At the HISS+SOC level, Ca₅Ga₄Ge (space group P4/mmm) shows a density of states within about 0.2 eV of the Fermi level of 0.353 states/eV per atom.
At the r2SCAN+D3(BJ) level, C₆N₆O₃ (space group P2₁) (+1.5% biaxial strain in the (001) plane) shows a volume of 13.1 Å³ per atom.
At the DFT-r2SCAN level, Ga6Al2P5Sb3 (space group R3m) (+1.6% biaxial strain in the (11-20) plane) shows a strain normal to the (11-20) plane of -0.847 %.
According to MACE-MPA-0 (machine-learned potential), PbGe₃O₈ (space group C2/m) has a shear modulus (Hill average) of 94.86 GPa, a Young's modulus (Hill average) of 239.8 GPa, a Poisson's ratio (Hill average) of 0.264, a longitudinal speed of sound in a polycrystal of 6.479 km/s, a transverse speed of sound in a polycrystal of 3.670 km/s and an elastic Debye temperature of 548.5 K.
According to DFT-PBEsol, ScGaAlN3 (space group P3m1) (remark: without LO-TO splitting) has a highest zone-center phonon frequency of 701 cm⁻¹.
According to DFT-r2SCAN, Sc₂ZrNiCu₂Al₃ (space group Amm2) has a density of states within about 0.2 eV of the Fermi level of 0.508 states/eV per atom.
According to DFT-r2SCAN, NaAgTe (space group Cmme) (remark: doubtful: it includes the strain energy of another functional's geometry) has a formation energy of -0.53 eV per atom.
According to MEAM (force field), Fe3Co2Ni7 (space group C2) (+1% biaxial strain in the (001) plane) has an energy relative to the unstrained cell of 2.535 meV/atom and a mean in-plane stress, positive in tension of 3.518 GPa.
At the DFT-PBEsol level, Ru₂Rh₂Co (space group R3m) shows a formation energy of 0.09 eV per atom.
According to DFT-r2SCAN, In3Ga4P6As (space group R3m) (+3% biaxial strain in the (0001) plane, other dimensions held) has a mean electron effective mass of 0.08 electron masses.
According to mBEEF, YLu2Ag3 (space group P4/mmm) (remark: doubtful: it includes the strain energy of another functional's geometry) has a formation energy of -0.42 eV per atom.
According to DFT-HSE06, Cr2ZrS4 (space group C2/m) (spins alternating (100) planes) has a calculated band gap of 0.00 eV.
According to HSE06+D3, HfS₃ (space group Cmcm) (+2% biaxial strain in the (010) plane, other dimensions held) has a mean distance to the nearest neighbour of 2.318 Å, a shortest distance from S to its first shell of neighbours of 2.057 Å and a longest distance from S to its first shell of neighbours of 2.735 Å.
According to r2SCAN+D3(BJ), ordered HfTaSe₃.₅Te₀.₅ (space group Pm) has a calculated band gap of 0.00 eV.
According to DFT-HSE06, MoO₂ (space group Pa-3) (on the lattice of RuO2) has a density of states within about 0.4 eV of the Fermi level of 0.127 states/eV per atom, a spin polarisation near the Fermi level of 99.71 % and a largest spin moment on one atom of 1.893 μB.
At the MS-B86bl level, SrCuSb (space group P4/nmm) shows a volume of 25.9 Å³ per atom.